Relaxed structures from a DFT study of the aqueous cleavage of the Ga-O bond of Ga(OH)F(H2O)-OGa(OH)2(H2O) (a cluster model of Ga2O3) by HF2⁻; 3 further explicit waters

They can include metastable forms and fragments. Learned potentials proposed many of the starting structures.

The products' complex (3 F, 2 Ga, 14 H and 9 O atoms, charge -1, singlet), relaxed in B3LYP-D4 in a continuum of water:
28
pbc="F F F"
O -1.781 -2.552 1.048
Ga -0.283 -1.753 1.824
O 0.494 -2.687 3.223
O 1.032 -1.597 0.511
O -0.837 -0.034 2.354
Ga 0.375 2.084 -0.712
O -2.283 -0.996 -1.108
O 1.704 0.872 0.286
F -0.707 3.238 -1.717
F 0.523 3.232 0.764
F 0.615 0.906 -2.178
O -1.205 1.147 0.067
O 0.175 -1.667 -2.193
O 2.11 3.073 -1.469
H -1.607 0.394 -0.46
H -0.065 -2.666 4.014
H 1.439 -0.119 0.377
H 2.223 2.937 -2.425
H 0.512 -2.113 -2.984
H -1.54 -1.313 -1.666
H 1.822 1.204 1.189
H -2.222 -1.583 -0.308
H -1.044 0.758 0.99
H -0.171 0.404 2.904
H 0.712 -1.806 -0.391
H 0.418 -0.711 -2.284
H -2.492 -2.689 1.691
H 2.083 4.037 -1.345

The products' complex (3 F, 2 Ga, 14 H and 9 O atoms, charge -1, singlet), relaxed in B3LYP-D4 in a continuum of water:
28
pbc="F F F"
O -1.425 2.037 1.553
Ga -2.325 0.877 0.391
O -4.154 0.771 0.599
O -1.62 -0.853 0.61
O -1.698 1.528 -1.241
Ga 2.061 0.692 -0.019
O 0.671 0.406 -1.481
O 0.893 -0.449 1.265
F 3.265 0.863 1.413
F 2.915 -0.884 -0.67
F 2.984 1.886 -1.138
O 1.819 -3.247 -0.302
O -0.396 -2.072 -1.5
O 0.982 2.293 0.668
H -1.451 1.738 2.474
H -4.562 1.649 0.618
H -0.943 -1.759 -0.739
H -0.193 0.919 -1.4
H 0.374 -0.542 -1.558
H -0.066 -0.643 1.015
H 1.303 -1.306 1.458
H -2.229 1.219 -1.989
H 2.311 -2.398 -0.439
H 2.297 -3.91 -0.821
H -2.095 -1.374 1.275
H 0.324 -2.606 -1.09
H 0.041 2.171 1.047
H 0.92 2.993 0

The reactants' complex (3 F, 2 Ga, 14 H and 9 O atoms, charge -1, singlet), relaxed in B3LYP-D4 in a continuum of water:
28
pbc="F F F"
O 2.349 -0.999 -1.287
Ga 0.593 -1.527 -1.62
O 0.026 -1.614 -3.362
O 0.143 -3.082 -0.683
O -0.315 -0.219 -0.597
Ga -0.055 0.12 1.33
O -0.045 -1.917 1.631
O 1.95 0.141 1.07
F 0.11 0.303 3.177
F -2.809 0.467 -0.862
F 2.331 2.593 0.841
O -0.099 2.123 1.096
O -1.795 2.865 -0.851
O -2.099 0.104 1.499
H 2.985 -1.727 -1.365
H 0.415 -0.908 -3.901
H 0.788 -3.796 -0.795
H -1.247 -0.015 -0.877
H 0.058 -2.48 0.792
H -2.436 0.786 2.101
H 2.237 1.119 0.975
H 0.641 -2.204 2.255
H 0.856 2.459 0.952
H -0.665 2.437 0.336
H -1.366 3.029 -1.704
H -2.242 1.979 -0.947
H -2.524 0.272 0.584
H 2.215 -0.309 0.212
